HSE06 on r2SCAN geometries gives an O atom (bonded to 1 In, 1 Ga and 1 Zn; 3.77 Å from the defect) at an O vacancy holding one H (charge +1; as H on metal; the missing O was bonded to 2 In, 1 Ga and 1 Zn; nearest metals In at 1.8 Å, Zn at 2.2 Å, Ga at 2.2 Å, In at 2.5 Å and Zn at 3.4 Å) in amorphous In-Ga-Zn oxide (In:Ga:Zn = 1:3:6) (remark: such values missed their lab check; a learned potential made the glass; includes a lasting rearrangement of the glass) a quadrupole coupling C_Q of ¹⁷O of 6.69 MHz. rev-vdW-DF2//r2SCAN+rVV10 gives the reaction 1/2 H2(g) → H(surface) on initially bare Al(111), after adsorbing 3.6 H per nm² (0.83 nm² cell) (remark: r2SCAN+rVV10 missed its lab check) a mean reaction energy (from zero up to this coverage) of 0.25 eV and a mean reaction energy (from 1.2 per nm² up to this coverage) of 0.26 eV. PBE0-D3(BJ)//ωB97X-D3(BJ) gives the gas-phase ion-pair formation e⁻ + BMe2(SMe) → BMe(SMe)⁺ + CH3⁻ + e⁻ (remark: not checked against measurements) a thermochemical threshold energy at 0 K of 10.71 eV. LAK on r2SCAN geometries gives a Zn atom (neighbours O at 1.91, 2.01, 2.02 and 2.12 Å; H at 1.79 Å; nearest metal In at 3.04 Å; 1.79 Å from the defect) at interstitial H (charge 0; as H on metal; nearest metals Zn at 1.8 Å, Zn at 1.8 Å, Zn at 3.4 Å, Zn at 3.4 Å and Ga at 3.5 Å) in low-density a-InGaZnO₄ (ρ = 5.53 g/cm³) (remark: a learned potential made the glass; this form is never the stable one in HSE06) a net s spin on the atom (in its PAW sphere) of -0.011 electrons, a net p spin on the atom (in its PAW sphere) of 0.004 electrons and a net d spin on the atom (in its PAW sphere) of 0.073 electrons. r2SCAN+rVV10 predicts that the short-circuited CoSi₂/o-Hf₀.₅Zr₀.₅O₂/CoSi₂ heterostructure (polar Pca2_1 phase, Si-terminated electrodes, all layers (001)-oriented) (8 cation planes thick, ordered alloy, fluorite-type CoSi2 strained to fit the film, abrupt single-domain model, polarization counted from cubic fluorite, with 1 O removed for each outermost cation at its top interface, polarized toward the top interface) (remark: not checked against measurements; the electrode is strained by up to 5.1%) has a shift of the top interface's electron barrier from the stoichiometric interface's of -1.07 eV. r2SCAN on r2SCAN+rVV10 geometries predicts that an m-ZrO₂ (1̄11) slab in vacuum (P21/c, 5 cation layers) (O → NH substitution, 4 per 44 Å² on each side) (remark: not checked against measurements; sensitive to the arrangement of H) has a magnitude of the difference between its faces' vacuum levels of 0.00 eV. PBEsol gives anatase-phase TiO₂ (film with -2% equibiaxial strain in the (112) plane, C2/c symmetry, undistorted anatase axes ordered a ≤ b) (remark: not checked against measurements) a lattice constant a of 3.759 Å, a lattice constant b of 3.759 Å, a lattice constant c of 9.454 Å, a volume per formula unit of 33.36 Å³ and a largest deviation of a cell angle from 90° of 2.0 degrees. r2SCAN on r2SCAN+rVV10 geometries predicts that the 180° domain wall on (11-20) in R3c LiNb0.136Ta0.864O3 (the Y wall, one random arrangement of 220 sites) (remark: not checked against measurements) has a wall energy of 89 mJ/m² and a mean barrier for the wall to move one step, held flat of 25 mJ/m². r2SCAN on r2SCAN+rVV10 geometries predicts that a C atom (bonded to H and 2 O) of intact adsorbed HCOOH on F-terminated m-HfO₂(1̄11) (18.3 F nm⁻²) (areal coverage of 0.76 per square nanometer) (remark: the surface is metastable, as it has a lower form; a bond of the surface opens) has a Bader charge of C (ground state) of 1.66 e. RPBE gives O at the asymmetric 35.4° grain boundary (1 -4 1)/(-11 -4 5) (Σ27) in bcc Mo (lowest-lying configuration found, 1.58 solute atoms nm⁻²) (remark: not checked against measurements; the solute changed the boundary's structure) a segregation energy from its most stable site in bulk Mo (negative if bound) (mean per solute atom) of -2.55 eV. r2SCAN+rVV10 gives S-covered Cu(111) at a coverage of 9.1 S atoms/nm², starting from the clean surface (0.66 nm² slab cell) (remark: a rebuilt layer, which a real surface needn't reach; from a provisional projection) a mean ICOHP of the intact back bonds to Cu before the modification (surface Cu bonded to 1 S of the added atoms) of -0.83 eV and a mean ICOHP of the intact back bonds to Cu after the modification (surface Cu bonded to 1 S of the added atoms) of -0.79 eV. r2SCAN predicts that N-doped diamond (Fd-3m) with [N] = 1.4×10²¹ cm⁻³ (0.781 at.% on C sites) (periodically repeated neutral impurity with 3m point symmetry, at the pure host's r2SCAN lattice constants, SOC not included) (remark: not checked against measurements) has a shift on doping of the lowest level into which the conduction band edge splits (minority spin) of -0.270 eV, a spectral weight of the lowest level into which the conduction band edge splits (minority spin) of 34 %, a shift on doping of the second-lowest level into which the conduction band edge splits (minority spin) of -0.044 eV, a spectral weight of the second-lowest level into which the conduction band edge splits (minority spin) of 48 %, a shift on doping of the third-lowest level into which the conduction band edge splits (minority spin) of 0.443 eV and a spectral weight of the third-lowest level into which the conduction band edge splits (minority spin) of 15 %. r2SCAN predicts that copper segregated at the Ru(0001)∥N-terminated WC-type TaN(0001) coincidence interface (solute coverage 1 atom per 1.01 nm², 16:13 coincidence cell, 13.9° rotation, TaN strained 2.2% and 2.2%) (remark: not checked against measurements; an idealized interface, with no sites tried inside the TaN) has a segregation energy from a substitutional site in bulk Ru (negative if bound) (most stable site) of -0.90 eV. PBE0-D3(BJ)//ωB97X-D3(BJ) gives the gas-phase dissociative electron attachment e⁻ + Au(NH3) → Au⁻ + NH3 (remark: not checked against measurements) a thermochemical threshold energy at 0 K of -1.52 eV. transition-state theory on r2SCAN+rVV10 predicts that the reaction C4H12NOSi* + H2 → C4H13NOSi + H* at a full inhibitor layer of bis(dimethylamino)dimethylsilane (bound by SiMe2(NMe2)2 + H* → SiC4H12N* + C2H7N; 1.4 per nm²) on OH-covered Cu₂O(100) (5.6 bridging OH per nm²), a model for native Cu oxide (1.43 nm² slab cell, gas phase at 10 Pa) (remark: this method missed its lab check on layers' densities and losses) has a Arrhenius activation energy of the reaction from the adsorbed state (250 °C) of 0.88 eV, a log10 of the prefactor of the reaction from the adsorbed state in s⁻¹ (250 °C) of 10.8, a log10 of the rate constant of the reaction from the adsorbed state in s⁻¹ (250 °C) of 2.3, a log10 of the reverse rate constant in s⁻¹ (250 °C) of 12.5 and a log10 of the reaction probability per collision (250 °C) of -11.1. r2SCAN predicts that wurtzite AlN with Sc on 27.1% of the cation sites ((0001) film at 0% biaxial strain, one quasi-random Al35Sc13N48 cell, lowest unconstrained path found for polarization reversal in 48 formula units) (remark: not checked against measurements) has a switching barrier of 71.7 meV per formula unit.